Within HSE06 on r2SCAN geometries, silicon (Si) [Fd-3m, no. 227] (one-dimensional strain normal to (111), laterally clamped) (remark: on a coarse k-mesh that may miss the band edges) is found to have a band gap at the r2SCAN maximum stress of 0.13 eV. carbon (C) [Fd-3m, no. 227] (pure shear stress on the (001) plane in the [110] direction) was studied in r2SCAN (remark: on a k-mesh that may miss the band edges), where its calculated bandgap under a shear strain of 0% equals 4.36 eV, its calculated bandgap under a shear strain of 1.4% equals 4.34 eV, its calculated bandgap under a shear strain of 3.5% equals 4.26 eV, its calculated bandgap under a shear strain of 7% equals 3.95 eV, its calculated bandgap under a shear strain of 10.5% equals 3.47 eV and its calculated bandgap under a shear strain of 14% equals 2.99 eV. Within HSE06 on r2SCAN geometries, an ordered alloy formed by replacing 1 out of every 8 Al atoms with B in aluminum nitride (AlN) [P6₃mc, no. 186] (B4 parent lattice, cell formula Al₇BN₈, cell symmetry P3m1, total charge 0, shear plane (10-10), shear direction [-12-10], all other stresses zero) (remark: on a coarse k-mesh that may miss the band edges) is found to have an E_LUMO − E_HOMO at the r²SCAN σ_max (0 in case of carrier doping by the impurity) of 4.87 eV.